At the r²SCAN level, BaAgBi (space group P6$_3$/mmc, No. 194) (at 1 GPa) shows a change in volume of -2.596 %.

At the r²SCAN level, In$_2$GaAlS$_6$ (space group P$\bar{6}$m2, No. 187) (at 0.5 GPa) shows a change in volume of -0.579 %.

According to r²SCAN, Heusler Cu$_2$CoSn (at 2 GPa) has a change in volume of -1.388 %.

At the GGA-PBE level, Fe6Co6PtNi (space group P4mm) (at 4 GPa) shows a change in volume of -1.972 %.

At the GGA-PBE level, In$_6$GeS (space group P$\bar{6}$m2, No. 187) (at 2 GPa) shows a change in volume of -6.405 %.

According to GGA-PBE, Co$_2$PI (space group P$\bar{6}$m2, No. 187) (at 5 GPa) has a change in volume of -4.335 %.

According to GGA-PBEsol, ordered Sn$_{0.2}$Si$_{0.8}$C (space group I$\bar{4}$, No. 82) (at 6 GPa) has a change in volume of -2.767 %.

At the r²SCAN level, Ag$_2$CuSn (space group P$\bar{6}$m2, No. 187) (at 12 GPa) shows a change in volume of -9.939 %.

At the GGA-PBEsol level, Au2Ni2Pd2InGe (space group P3m1) (at 1.5 GPa) shows a change in volume of -0.984 %.

According to rev-vdW-DF2, CaSn2ZnSe4 (space group P4mm) (at 4 GPa) has a change in volume of -9.194 %.

According to GGA-PBEsol, RbNaO (space group P4/nmm, No. 129) (at 6 GPa) has a change in volume of -18.89 %.

At the GGA-PBE level, InVCSn (space group P3m1) (at 1.5 GPa) shows a change in volume of -2.603 %.

At the PBE+D3(BJ) level, Ga2TeSe (space group R3m) (at 3 GPa) shows a change in volume of -7.625 %.

According to r²SCAN, W4N3 (space group I4/mmm) (at 8 GPa) has a change in volume of -2.144 %.

At the GGA-PBEsol level, Sr$_2$HfTiO$_6$ (space group P4/mmm, No. 123) (at 12 GPa) shows a change in volume of -5.708 %.

According to GGA-PBE, ZrTaNb$_4$N$_6$ (space group P3m1, No. 156) (at 15 GPa) has a change in volume of -4.443 %.

At the GGA-PBE level, Mn$_2$PCl (space group R$\bar{3}$m, No. 166) (at 4.5 GPa) shows a change in volume of -6.961 %.

At the GGA-PBEsol level, SrAl$_2$ZrO$_6$ (space group R32, No. 155) (at 8 GPa) shows a change in volume of -3.879 %.

At the GGA-PBEsol level, BaSnO$_2$S (space group P4/mmm, No. 123) (at 2 GPa) shows a change in volume of -1.960 %.

According to PBE+D3(BJ), CuSiO$_3$ (copper metasilicate) (space group Pmn2$_1$, No. 31) (at 1 GPa) has a change in volume of -2.796 %.

At the r²SCAN level, rutile niobium dioxide (at 8 GPa) shows a change in volume of -2.893 %.

According to GGA-PBEsol, In$_3$Al$_4$P$_3$As$_4$ (space group R3m, No. 160) (at 4.5 GPa) has a change in volume of -5.554 %.

At the PBE+D3(BJ) level, TaMoP2Cl2 (space group P-6m2) (at 2 GPa) shows a change in volume of -2.932 %.

At the rev-vdW-DF2 level, SbAlO3 (space group P4mm) (at 1 GPa) shows a change in volume of -0.921 %.

According to GGA-PBEsol, HfSnO$_4$ (space group P$\bar{4}$m2, No. 115) (at 10 GPa) has a change in volume of -4.860 %.

According to GGA-PBEsol, ordered Hf$_{0.25}$Zr$_{0.75}$O$_2$ (space group I$\bar{4}$2m, No. 121) (at 6 GPa) has a change in volume of -2.910 %.

According to GGA-PBEsol, SnTiN2 (space group R-3m) (at 5 GPa) has a change in volume of -2.728 %.

At the GGA-PBE level, TiSiO$_4$ (titanium orthosilicate) (space group I4$_1$md, No. 109) (at 1.5 GPa) shows a change in volume of -0.659 %.

According to GGA-PBE, ScZnTlC$_2$ (space group P$\bar{4}$m2, No. 115) (at 10 GPa) has a change in volume of -12.28 %.

At the GGA-PBEsol level, Y$_2$InN$_3$ (space group P$\bar{3}$m1, No. 164) (at 5 GPa) shows a change in volume of -2.699 %.

At the GGA-PBE level, RuCoSi$_4$ (space group P4/mmm, No. 123) (at 4 GPa) shows a change in volume of -2.205 %.

According to GGA-PBEsol, Pb$_2$SnTiO$_6$ (space group P4/mmm, No. 123) (at 9 GPa) has a change in volume of -4.498 %.